Calculated properties

| formula | symmetry | case | theory | remark | surface energy [J/m2] | experiment |
|---|---|---|---|---|---|---|
| AgCa₅(110) surface | P4/mmm | 5.3 Å thin film | HSE | doubtful: it includes the strain energy of another functional's geometry | 0.5 | - |
| Ga₂PdY(010) surface | Cmcm | 15.0 Å thin film | vdW-DF3-opt1 | doubtful: it includes the strain energy of another functional's geometry | 1.3 | - |
| AgS₂Sb(001) surface | P2/c | 5.4 Å thin film | SCAN | doubtful: it includes the strain energy of another functional's geometry | 0.2 | - |
| W(311) surface | Pm-3n | 4.4 Å thin film | r²SCAN | - | 3.7 | W (Im-3m): mean surface energy 2.9 J/m² |
| Ti3Ga | Pmmn | (100) surface, 9.2 Å film | GGA-PBEsol | - | 2.1 | - |
| YCuOSe | P4/nmm | (100) surface, 9.6 Å film | r²SCAN | - | 1.0 | - |
| Au₅SnY₆(010) surface | Cmmm | 22.8 Å thin film | r2SCAN+D3(BJ) | - | 1.3 | - |
| Ag₅Mg₄Zr(110) surface | P4/mmm | 8.9 Å thin film | HSE | doubtful: it includes the strain energy of another functional's geometry | 1.0 | - |
| CrMo₄V₄(110) surface | I4/mmm | 6.4 Å thin film | HSE | doubtful: it includes the strain energy of another functional's geometry | 3.1 | - |
| Ge₂Pt₃SiTi₃(100) surface | Imm2 | 8.3 Å thin film | r2SCAN+SOC | doubtful: it includes the strain energy of another functional's geometry | 2.2 | - |
| ScZn₂Zr(110) surface | Fm-3m | 9.3 Å thin film | r²SCAN | - | 1.6 | - |
| CoMnS₃(100) surface | P2₁/m | 11.3 Å thin film | WC | doubtful: it includes the strain energy of another functional's geometry | 0.9 | - |
| IrNi₂(001) surface | I4/mmm | 20.6 Å thin film | PET-OMAD-S (machine-learned potential) | - | 2.3 | - |
| La₃RuSn(010) surface | P2₁/m | 10.9 Å thin film | HSE | doubtful: it includes the strain energy of another functional's geometry | 0.9 | - |
| NbNiSi(100) surface | P4/nmm | 3.5 Å thin film | MACE-MPA-0 (machine-learned potential) | - | 2.4 | - |
| Al₃PtRhRu(010) surface | Amm2 | 4.2 Å thin film | r²SCAN | - | 2.2 | - |
| CaGa₂PtRh(100) surface | P4/nmm | 8.5 Å thin film | r²SCAN | - | 1.3 | - |
| RhSn₂(101) surface | I4/mcm | 6.4 Å thin film | DFT-LDA | doubtful: it includes the strain energy of another functional's geometry | 1.2 | - |
| BiGdO₄(001) surface | P2₁/c | 3.9 Å thin film | r²SCAN | - | 1.1 | - |
| B₂Gd(11-20) surface | P6/mmm | 8.2 Å thin film | HSE | doubtful: it includes the strain energy of another functional's geometry | 1.9 | - |
| MgFe2 | P63/mmc | (10-10) surface, 12.4 Å film | EAM (force field) | - | 0.9 | - |
| CaIr₂Zr(110) surface | P4/mmm | 6.8 Å thin film | DFT-LDA | doubtful: it includes the strain energy of another functional's geometry | 2.0 | - |
| MoSi₆Zr₂(001) surface | C222 | 13.4 Å thin film | DFT-LDA | doubtful: it includes the strain energy of another functional's geometry | 2.0 | - |
| Ba3Al2Ge2 | Immm | (100) surface, 10.8 Å film | SevenNet-0 (machine-learned potential) | - | 0.5 | - |
| AgInSr(10-10) surface | P-62m | 6.7 Å thin film | GGA-PBEsol | - | 0.8 | - |
| SrScSn | P4/nmm | (100) surface, 9.5 Å film | DFT-LDA | doubtful: it includes the strain energy of another functional's geometry | 0.9 | - |
| CdHg₂Se₅Zn₂(100) surface | Imm2 | 8.3 Å thin film | r2SCAN+rVV10 | - | 0.4 | - |
| V₈W(101) surface | I4/mmm | 5.7 Å thin film | HSEsol | doubtful: it includes the strain energy of another functional's geometry | 3.1 | - |
| CrB-type YGe | Cmcm | (100) surface, 8.5 Å film | PBEsol+D3(BJ) | - | 2.2 | - |
| PdPtScZr(110) surface | F-43m | 7.0 Å thin film | GGA-PBEsol | - | 1.4 | - |
| Au₂GaSrZn(100) surface | I-4m2 | 12.9 Å thin film | r²SCAN | - | 0.9 | - |
| CrIrTi₂(110) surface | Fm-3m | 4.3 Å thin film | r²SCAN | - | 2.1 | - |